First-principles data

With r2SCAN on HSE06 geometries, we obtain for Fe on Hf's site in HfZrO4 [Pc] (polar orthorhombic phase, Hf and Zr in alternate (001) planes, charge +1, spin 5/2, about C1 symmetry, nucleus: Fe with 6 O at 1.86 to 2.16 Å, part of the defect and with the most spin) (remark: transition-metal guests' couplings missed their lab check; a lower, rearranged state exists; the orbital term is left out, and may be large) an isotropic ⁵⁷Fe hyperfine coupling a of -9.77 MHz and an axial ⁵⁷Fe hyperfine coupling b (A∥ = a + 2b) of 2.59 MHz. Calculations on one CO molecule on suspended single-layer hexagonal BN containing an 16-atom vacancy of four rings fused as in pyrene, with 10 edge atoms each passivated by a single H (in its physisorption well on the upper side, the relaxed defect's two sides differing and one being called the upper) with r2SCAN+rVV10 yield a calculated gap between the filled and empty levels at Γ (in a periodic sheet of 122 atoms) of 3.65 eV. With HSE06 hybrid DFT, we obtain for Mg on Hf's site next to S on O's site in monoclinic HfO2 [P21/c] (charge +1, spin 1/2, on the O site with 3 Hf at a mean 2.08 Å, about C1 symmetry, nucleus: O with 3 Hf at 2.07 to 2.13 Å and 1 S at 2.36 Å, 2.36 Å from the atom with the most spin) (remark: this charge is never the stable one) a principal ¹⁷O hyperfine value (smallest in size) of -5.65 MHz, a principal ¹⁷O hyperfine value (middle in size) of -6.49 MHz, a principal ¹⁷O hyperfine value (largest in size) of -36.0 MHz and a core-polarization part of the isotropic ¹⁷O hyperfine coupling of 7.67 MHz. With r2SCAN+rVV10, we obtain for single Zn atom on free-standing monolayer 1H-WSe2 with a V_WSe3 vacancy complex (one W and three neighbouring Se, cut from the upper face) (remark: not checked against measurements; leaving the opening costs more) a barrier to pass through the sheet from where it lands (from above) of 0.34 eV and a barrier to pass through the sheet from where it lands (from below) of 0.20 eV. Calculations on the platinum interstitial in alpha-Ga2O3 [#167] (atoms exchanged with reservoirs of the pure elements) with rev-vdW-DF2 with HSE06 band edges (remark: a lower state may be missing; an unsure finite-size correction; the guest may have taken a host atom's site; not checked against measurements) yield a formation energy with Fermi level in mid gap of 5.01 eV and a most stable charge with Fermi level in mid gap of 4 e. With HSE06 on r2SCAN geometries, we obtain for an O atom (bonded to 1 Ga and 2 Zn; 2.87 Å from the defect) at interstitial H (charge -1; as H on metal; nearest metals Zn at 1.6 Å, Zn at 2.2 Å, Zn at 2.4 Å, Zn at 2.8 Å and Ga at 2.8 Å) in amorphous ternary oxide containing gallium and zinc in a mole ratio of 1 to 1 (remark: such values missed their lab check; a learned potential made the glass; usually not the lowest form at this charge; includes a lasting rearrangement of the glass) a quadrupole coupling C_Q of ¹⁷O of -4.60 MHz. With PBEsol on rescaled r2SCAN geometries, we obtain for a free-standing 0.77 nm diameter [10-10] nanowire of Re [P63/mmc] (15 atoms per repeat, 300 K, current along the wire) (remark: not checked against measurements) a ballistic conductance (Fermi level shifted by -0.2 eV) of 4.14 G₀, a ballistic conductance (Fermi level shifted by -0.1 eV) of 2.59 G₀, a ballistic conductance (Fermi level shifted by +0.1 eV) of 5.09 G₀ and a ballistic conductance (Fermi level shifted by +0.2 eV) of 5.45 G₀. Calculations on the reaction Zr* + 4 F* + 2 NMe3(g) → ZrF4(NMe3)2(g) at the added Zr atom (originally bonded to 6 F) on β-ZrF4(100) bearing one additional ZrF4 unit (simulation cell with a 1.54 nm² cross-section parallel to the surface) with RPBE//r2SCAN+rVV10 (remark: not checked against measurements) yield an overall reaction energy per atom removed of -1.01 eV. With HSE06 hybrid DFT, we obtain for P at the C site with added H near the interface between SiO2 and 4H-SiC(11-20) (distance 2.1 Å from interface 1 into 4H-SiC) (remark: one site in one model; a metastable level; this method missed its lab check) a transition level above valence band of 4H-SiC (-1/-2) of 2.83 eV. Calculations on a Ga vacancy near the interface of a SiO2 layer on a GaN(1-100) substrate (interface 2, 6.2 Å into GaN, 4×N coordination) with HSE06 hybrid DFT (remark: one site in one model) yield a net spin moment (charge state 0) of 3 μB, a shortest distance across the vacancy, N-N (charge state 0) of 3.42 Å and a largest Hirshfeld spin of one atom, on N (charge state 0) of 0.65 μB. Calculations on Ca-Ti co-doped wurtzite AlN with 16.7% Ca and 16.7% Ti on the cation sites (biaxially strained (-3%) (0001) film, single Al32Ca8Ti8N48 SQS, coherent polarization reversal through the layered hexagonal phase) with HSE06 on r2SCAN+rVV10 geometries (remark: not checked against measurements) yield a switching barrier of 551.8 meV per formula unit. Calculations on the second intermediate (Int2) for H2F3⁻ attack on Si(OSiH3)(OH)2-OH (a cluster representing SiO2) leading to Si–O bond rupture in water (3 further explicit waters, etchant at 1 mol/L, associative path; at this point: adduct) with ωB97M-V/SMD//B3LYP-D4 yield a Si-O Wiberg bond order (bond to the leaving group) of 0.42, an intrinsic atomic orbital charge on the central Si of 1.92 e, an intrinsic atomic orbital charge on the leaving O of -0.72 e and a Si-F Wiberg bond order (new bond) of 0.50. With ωB97M-V//ωB97X-D3(BJ), we obtain for the gas-phase ligand exchange Pt(CH3)2(cod) + AlH(CH3)2 → PtH(CH3)(cod) + Al(CH3)3 (cod: 1,5-cyclooctadiene) (remark: not checked against measurements) a reaction enthalpy at 298 K of -40.3 kJ/mol, a Gibbs energy of reaction at 100 °C and 1 bar of -44.0 kJ/mol, a Gibbs energy of reaction at 200 °C and 1 bar of -44.7 kJ/mol, a Gibbs energy of reaction at 300 °C and 1 bar of -45.3 kJ/mol and a Gibbs energy of reaction at 400 °C and 1 bar of -45.9 kJ/mol. Calculations on the first activated complex in the acid hydrolysis with H3O⁺ of the Si-N bond of silicon nitride cluster Si(NHSiH3)(NH2)2-NH2 in water (3 further explicit waters, etchant at 1 mol/L, associative path; at this point: Si-O forms) with ωB97M-V/SMD//B3LYP-D4 yield a Si-N Wiberg bond order (bond to the leaving group) of 0.80 and an intrinsic atomic orbital charge on the leaving N of -1.00 e. Calculations on interstitial helium atom at a 30° Shockley partial dislocation in cubic Ge [#227] (Burgers vector 1/6⟨112⟩, line along ⟨110⟩, glide plane (111), core structure: glide set, with its core atoms paired along the line, one defect per 16.1 Å of line) with r2SCAN meta-GGA yield a distance from He to its nearest atom (at the core, charge 0) of 2.72 Å, a Löwdin charge of He (at the core, charge 0) of 0.03 e, a distance of its best site from the core's centre (charge 0) of 0.4 Å and an excess Voronoi volume of its best site in the clean core (charge 0) of 5.1 %. With CCSD(T)//ωB97X-D3(BJ), we obtain for the gas-phase dissociative ionization e⁻ + Sb(SiMe3)Cl2 → SbCl2 + SiMe3⁺ + 2 e⁻ (remark: not checked against measurements) a thermochemical threshold energy at 0 K of 8.80 eV.